Calculated properties

Q: What does HSE06 on r2SCAN+rVV10 geometries give for Y/Ta co-substituted Pca2₁ Hf0.5Zr0.5O2 (Y on 6.25% of cation sites, Ta on 6.25% of cation sites) (0% biaxial strain relative to the polar phase's (001) plane, lowest-energy orientation for this phase, one Hf14Zr14Y2Ta2O64 SQS cell) (remark: not checked against measurements)?
A: The relative energy (polar Pca2_1 film = 0) is 0.0 meV per formula unit.

Task: estimate the HSE06-D3(BJ)//r2SCAN+rVV10 result for the ligand transfer F* + SiBr(CH3)3 → Br* + SiF(CH3)3, which hands Br to a top Zn atom (originally bonded to 4 F and 1 O) on fluorinated wurtzite ZnO(10-10), with 11.9 F per nm² (1.34 nm² cell) (remark: r2SCAN+rVV10 missed its lab check on barriers; the barrier may be largely the molecule's release from another site; the surface is metastable, as it has a lower form).
Answer: E_a from the adsorbed state 0.69 eV, relative energy of the transition state, with the separated reactants as zero -0.11 eV and activation energy of the reverse reaction, measured from the adsorbed products 1.15 eV

Task: estimate the HSE06 on r2SCAN geometries result for a Zn atom (neighbours O at 1.93, 2.02, 2.02 and 2.27 Å; H at 1.88 Å; nearest metal Zn at 2.96 Å; 1.88 Å from the defect) at an O vacancy with one H 2.3 Å away (charge 0; as H on metal; the missing O was bonded to 1 Ga and 2 Zn; the metals nearest to the vacant site are Ga at 1.6 Å, Zn at 2.0 Å, Zn at 2.7 Å, Ga at 3.0 Å and Ga at 3.7 Å) in low-density amorphous InGaZnO4 (5.53 g/cm³) (remark: a learned potential made the glass; the structure isn't a minimum in HSE06; it may ionize in a larger cell; this form is never the stable one in HSE06).
Answer: s-orbital spin population in the atom's PAW sphere 0.004 electrons, p-orbital spin population in the atom's PAW sphere 0.010 electrons and d component of the site-projected spin magnetisation (PAW sphere) 0.009 electrons

Task: estimate the harmonic transition-state theory on r2SCAN+rVV10//rev-vdW-DF2 result for the reaction Al(iPr-amd)(CH3)2* → Al(iPr-amd)(CH3)* + CH3* on Al-terminated Ni2Al3(10-11) (iPr-amd: N,N'-diisopropylacetamidinate) (remark: the same calculation in rev-vdW-DF2 missed its lab check on barriers; the barrier may be too low, as DFT didn't follow the whole path; the barrier may be far too high, as the path may not begin at the reactant's lowest pose).
Answer: log10(k_f/s⁻¹) at 200 °C 6.2, log10(k_f/s⁻¹) at 300 °C 7.6, log10(k_f/s⁻¹) at 400 °C 8.5, log10 of the reverse rate constant in s⁻¹ at 300 °C, per site at unit coverages -1.0 and log10 of the reactive sticking probability at 300 °C 0.0

Task: estimate the optB88-vdW//rev-vdW-DF2 result for the reaction 4 Ni2Al3(s) + [Al(N(CH3)2)3]2(g) → 8 NiAl(s) + 6 AlN(s) + 3 C(s) + 9 CH4(g) (remark: this method missed its lab check, putting depositions too far uphill).
Answer: electronic contribution to the reaction energy -17.19 eV, Gibbs free energy of reaction at 200 °C and 1 bar partial pressure of each gas -22.74 eV, Gibbs free energy of reaction at 300 °C and 1 bar partial pressure of each gas -23.72 eV and Gibbs free energy of reaction at 400 °C and 1 bar partial pressure of each gas -24.68 eV

Q: What does PBEsol ΔSCF on HSE06 geometries give for an O atom (bonded to 3 Al at 1.75 to 1.82 Å; 3.5 Å from the defect's centre; 3.4 Å into the amorphous Al2O3 from the interface) at an O vacancy with added 2 H (charge +2; 0.4 Å into the amorphous Al2O3 from the interface) in a stack of amorphous Al2O3/amorphous SiO2 heterostructure (remark: atoms' shifts narrowly missed their lab check; one small model of the interface; includes a wider rearrangement of the stack)?
A: The O 1s BE shift vs. the same atom without the defect is 1.85 eV, the O 1s ΔBE, initial-state part (with defect minus without, same atom) is 1.75 eV and the O 1s ΔBE, final-state part (with defect minus without, same atom) is 0.10 eV.

Q: What does r2SCAN on HSE06 geometries give for the (N_{P} + Vac_{Ga}) complex in zincblende GaP in F-43m (net charge -1, S = 1 spin state, roughly trigonal (C_3v)) (remark: such values missed their lab check; not corrected for spin contamination)?
A: The electron spin dipole-dipole part of the fine-structure parameter D is 765 MHz and the absolute value of the rhombic ZFS parameter E (spin-spin part) is 0.00 MHz.

Task: estimate the r2SCAN result for an O atom (bonded to 2 Ga and 1 Zn; 3.20 Å from the defect) at interstitial H (charge -1; as a hydroxyl; nearest metals Zn at 2.3 Å, Ga at 2.5 Å, Ga at 3.1 Å, Zn at 3.4 Å and Ga at 3.4 Å) in amorphous Ga-Zn mixed oxide with a molar Ga-to-Zn ratio of 2:1 (remark: such values missed their lab check; a learned potential made the glass; metals trap two of the electrons).
Answer: oxygen-17 quadrupolar coupling C_Q 5.14 MHz and EFG asymmetry parameter η 0.40

Q: What does optB86b-vdW give for a bilayer of ZrSSe (Se-Zr-S from the bottom) on SnSe2 in AbC AbC stacking (sites lettered from the bottom, anions in capitals, strained to a common lattice) (remark: not checked against measurements)?
A: The potential step ΔV (upper minus lower vacuum) is 60.4 mV, the interlayer shear phonon frequency with the layers treated as rigid is 17.5 cm^-1 and the rigid-layer compressional mode frequency is 31.8 cm^-1.

Task: estimate the RPBE on r2SCAN geometries result for substitutional Be on the Ir site at the maximum of the generalized stacking fault energy (GSFE) curve for 1/6[11-2] slip on the (111) plane in Ir in Fm-3m (remark: not checked against measurements).
Answer: segregation energy E_seg on the site near the fault with the lowest r2SCAN energy, which this method does not place lowest, negative when bound -0.077 eV

Task: estimate the r2SCAN result for a Ga atom (bonded to 4 O; 3.40 Å from the defect) at an O vacancy with one H 2.5 Å away (charge -1; as H on metal; the missing O was bonded to 3 In and 1 Ga; the metals nearest to the vacant site are Ga at 1.6 Å, In at 2.1 Å, In at 2.2 Å, In at 2.4 Å and In at 3.6 Å) in a-InGaZnO (In:Ga:Zn = 10:1:1) (remark: not checked against measurements; a learned potential made the glass; the structure isn't a minimum in HSE06; metals trap two of the electrons, and in HSE06 such forms are almost never as stable as charge +1; without the cell's charged background, about 0.2 eV higher per unit of positive charge; with the core hole its sign may differ).
Answer: initial-state gallium 1s core-electron binding energy minus its mean value in the film without defects 0.12 eV and Ga 1s binding energy shift in the initial-state approximation, relative to the same atom without the defect -0.26 eV

Q: What does RPBE at r2SCAN's lattice give for C on B's site next to S on N's site in BN in F-43m (charge +1, C3v symmetry, atom: the defect's C, with 3 N and 1 S as neighbours)?
A: The highest local vibrational mode (LVM) frequency with only this atom allowed to move is 979 cm^-1.

Task: estimate the DD-PBE0 on HSE06 geometries result for Au_{Al} in α-Al2O3 (charge +1, spin 1/2, about C1 symmetry, nucleus: O with 3 Al at 1.86 to 2.00 Å and 1 Au at 1.97 Å, 1.97 Å from the atom with the most spin).
Answer: isotropic ¹⁷O HFCC -10.5 MHz, ¹⁷O anisotropic HFCC A_aniso (A∥ = A_iso + 2A_aniso) -4.85 MHz, C_Q(¹⁷O) -7.80 MHz and Voronoi atomic spin population ρ 0.022 electrons

Task: estimate the LC-ωPBE-D3(BJ)/SMD//B3LYP-D4 result for hydrolysis of the Ge–Si bond in the SiGe cluster model Ge(SiH3)(OH)F-SiH3 by H2O in aqueous solution (microsolvated by 3 additional waters, in pure water, associative channel) (remark: this method missed its lab check).
Answer: Gibbs free energy of the reactant complex relative to the separated reactants at 25 °C 15.4 kJ mol⁻¹, free-energy difference at 25 °C (first intermediate, an adduct, minus separated reactants) 63.4 kJ mol⁻¹, ΔG‡(TS2) with respect to the separated reactants for Ge–Si bond scission at 25 °C 168.2 kJ mol⁻¹, Gibbs free energy of the second intermediate (bond cleaved, new group on the central atom) relative to the separated reactants at 25 °C 162.3 kJ mol⁻¹ and Gibbs free energy change from the separated reactants to the product complex at 25 °C -5.2 kJ mol⁻¹

Task: estimate the transition-state theory on HSE06-D3(BJ)//r2SCAN+rVV10 result for the reaction NH3(g) + H* → NH2* + H2(g) (exchange with a surface group; the two bonds swap partners) at a surface Si atom on hydrogen-terminated 4H-SiC(11-20) surface (simulation box cross-sectional area: 1.07 nm2) (remark: not checked against measurements).
Answer: common logarithm of the reaction rate in s⁻¹ per open site under 1 Torr of reactant gas at 1100 °C -4.5, common logarithm of the reaction rate in s⁻¹ per open site under 1 Torr of reactant gas at 1350 °C -3.2 and common logarithm of the reaction rate in s⁻¹ per open site under 1 Torr of reactant gas at 1600 °C -2.3

Q: What does BEEF-vdW on rev-vdW-DF2 geometries give for an ordered monolayer of the phosphonic acid C12H11O3P (R-PO(OH)2 → RPO3H* + ½ H2, R = biphenyl-4-yl) on Co(0001) (clean surface) (remark: this kind of calculation missed its lab check)?
A: The surface density that minimises the energy per adsorbed molecule (3.17, 3.81 and 4.76 compared) is 3.17 molecules/nm².

Task: estimate the RPBE on rescaled r2SCAN geometries result for an excess fluorine atom in a-Ru37Ta37N26 (one simulation cell, energetically preferred site, three Ta atoms at 2.16, 2.19 and 2.59 Å, ZPE neglected) (remark: not checked against measurements; a most stable site has a host atom moved to another place, and a lower one may have been missed; a learned potential made the glass).
Answer: solution energy per atom at the energetically most favourable site, relative to F2(g) -2.57 eV

Task: estimate the r2SCAN result for an In atom (bonded to 6 O at 2.11 to 2.29 Å) in amorphous In-Zn mixed oxide with a molar In-to-Zn ratio of 1:2 (quenched sample no. 6, free of defects) (remark: such values missed their lab check, which had only other elements; a learned potential made the glass).
Answer: ¹¹⁵In nuclear quadrupole coupling constant (C_Q) -135 MHz and EFG asymmetry parameter η 0.41

Task: estimate the rev-vdW-DF2 result for the reaction Hf(CH3O)(MeCp)2(CH3)* → Hf(cyclo[C(CH2)CHCHCHCH])(CH3O)(MeCp)(CH3)* + H* on Hf/N-terminated HfN(100) (remark: this method missed its lab check).
Answer: activation energy from the adsorbed reactant 1.14 eV and transition-state energy relative to the gas-phase reactant -1.13 eV

Q: What does harmonic transition-state theory on rev-vdW-DF2 give for the reaction Rh(EtCp)(CO)2* + H* → Rh(CO)2* + EtCpH* on Rh(111) precovered with 10.2 H per nm² (1.57 nm² cell, EtCpH: 1-ethylcyclopentadiene) (remark: this method missed its lab check on clean surfaces' barriers; the barrier may be too high, as the path starts above the reactants' lowest state; may be too fast, as any rise to the separated fragments isn't counted)?
A: The log10 of the forward rate constant in s⁻¹ at 200 °C, per site at unit coverages is -5.8, the log10 of the forward rate constant in s⁻¹ at 300 °C, per site at unit coverages is -2.4 and the log10 of the forward rate constant in s⁻¹ at 400 °C, per site at unit coverages is 0.0.

Task: estimate the BEEF-vdW on rev-vdW-DF2 geometries result for an ordered monolayer of the carboxylic acid C7HF5O2 (R-COOH → RCOO* + ½ H2, R = pentafluorophenyl) on adsorbate-free NiAl(110) (4.33 molecules/nm², 2 per cell) (remark: this kind of calculation missed its lab check; such changes were mostly too negative).
Answer: work function change upon coating -0.03 eV

Task: estimate the HSE06 result for polar orthorhombic (Pca21) Hf0.75Zr0.25O2 with Ba on 6.25% of the cation sites and compensating vacancies on 3.12% of the O sites (stress-free, one quasi-random Hf23Zr7Ba2O62 cell).
Answer: mean static k value at fixed strain 22.8, static dielectric constant along the long a axis at fixed strain 21.1, κ along b (static, fixed strain) 22.6 and static dielectric tensor component ε_33 at fixed strain, with 3 along the polar axis c 24.6

Q: What does r2SCAN on HSE06 geometries give for the (N_{O} + Cu_{i}) complex in monoclinic HfO2 (charge +1, spin 1/2, on the O site with 3 Hf at a mean 2.08 Å, about C1 symmetry, nucleus: Hf with 6 O at 2.05 to 2.25 Å, 1 N at 2.10 Å and 1 Cu at 2.52 Å, 2.52 Å from the atom with the most spin)?
A: The Voronoi atomic spin population ρ is 0.001 electrons.

Q: What does PBEsol give for Al/V co-substituted Pca2₁ HfO2 (Al on 6.25% of cation sites, V on 6.25% of cation sites) (zero external stress, single Hf28Al2V2O64 SQS cell, concerted ferroelectric switching by O migration across the cation layers via Pbcm) (remark: not checked against measurements)?
A: The polarisation switching barrier is 134.1 meV per formula unit, the relative energy of the reversed state (initial state = 0, dopants not redistributed) is -6.9 meV per formula unit and the P_s = ΔP/2 along the c axis is 89.0 μC/cm².

Q: What does HSE06-D3(BJ)//r2SCAN+rVV10 give for the etch step (*Si)2(*SiF)CF + F(g) → (*Si)(*SiF)CF2 + *Si• (F• breaking the C-Si back bond, from the C side; C in place of the reacting Si atom) on (2×1)-reconstructed Si(100) carrying one F on every dimer atom (periodic surface cell, 1.18 nm² in area) (remark: not checked against measurements)?
A: The energy of reaction, separated reactants to product is -1.99 eV.

Task: estimate the r2SCAN result for an O atom (bonded to 4 Zn; 3.19 Å from the defect) at an O vacancy holding one H (charge +1; as H on metal; the missing O was bonded to 1 In and 2 Zn; nearest metals Zn at 1.7 Å, Zn at 1.9 Å, In at 2.2 Å, Zn at 3.3 Å and Zn at 3.5 Å) in amorphous In-Zn mixed oxide with a molar In-to-Zn ratio of 1:1 (remark: not checked against measurements; a learned potential made the glass; without the cell's charged background, about 0.2 eV higher per unit of positive charge; with the core hole its sign may differ).
Answer: initial-state oxygen 1s core-electron binding energy minus its mean value in the film without defects 0.21 eV and O 1s binding energy shift in the initial-state approximation, relative to the same atom without the defect 0.15 eV

Q: What does HSE06 give for Tc on Al's site in wurtzite AlN in P63mc (charge -2, spin 2, about Cs symmetry, nucleus: Al with 4 N at 1.87 to 1.90 Å, 5.09 Å from the atom with the most spin, mean of 2 alike) (remark: the isotropic part lacks core polarization)?
A: The a_iso(²⁷Al) is 3.95 MHz and the ²⁷Al dipolar hyperfine coupling b (A_∥ = a_iso + 2b) is 0.34 MHz.

Q: What does r2SCAN-D4/SMD//B3LYP-D4 give for F⁻ attack on a Ti(OH)3-OTi(OH)3 cluster representing TiO2 with Ti–O bond rupture in aqueous medium (1 M etchant, 2 more waters treated explicitly, bond from the metal to the incoming group forms first) (remark: this method missed its lab check; the change with temperature is unreliable; the metal has fewer neighbors than in many solids, so may react far more easily than its film; the metal may hold too few waters; ωB97M-V's barriers on metals are below measured ones; forms with a further bridge, which can be much lower, were left out)?
A: The log10 k (Eyring, per bond, k in s⁻¹, 80 °C, 1 M etchant) is 7.3.

Task: estimate the r2SCAN ΔSCF result for a Ga atom (neighbours O at 1.83, 1.85, 1.85, 2.01 and 2.17 Å; nearest metal Ga at 2.93 Å) in a-InGaZnO (In:Ga:Zn = 1:4:1) (quenched sample no. 7, free of defects) (remark: not checked against measurements; a learned potential made the glass).
Answer: Ga 2p binding energy relative to the average for gallium in the defect-free film -0.14 eV

Q: What does HSE06 give for the (Si_{Hf} + Y_{Hf}) complex in HfSiO4 in I4_1/amd (charge 0, spin 1/2, about Cs symmetry, nucleus: Si with 5 O at 1.72 to 1.83 Å and 1 Si at 2.51 Å, part of the defect, 2.72 Å from the atom with the most spin) (remark: a lower, rearranged state exists)?
A: The Voronoi atomic spin population ρ is -0.002 electrons.

Task: estimate the rev-vdW-DF2//r2SCAN+rVV10 result for the etch step (*Ge)2GeBr2 + F(g) → (*Ge)GeBr2F + *Ge• (F• breaking the Ge-Ge back bond; once the site has reacted with 1 Br2) on (2×1)-reconstructed Ge(100) carrying one Br on every dimer atom (periodic surface cell, 1.28 nm² in area) (remark: not checked against measurements; includes the strain of a crowded layer; its electronic state is in doubt; one ligand starts as a bridge to another atom; other bonds change too).
Answer: energy of reaction, separated reactants to product -4.36 eV

Q: What does r2SCAN give for the (B_{Ga} + Mn_{Ga}) complex in wurtzite GaN in P6_3mc (charge +2, Cs symmetry, local vibrational mode: the 7th highest of 8 found about its light atoms, in a phonon gap) (remark: its lab check passed, but had no case like this)?
A: The harm. freq. is 429 cm^-1 and the harmonic vibrational frequency with the defect's ¹¹B replaced by ¹⁰B is 433 cm^-1.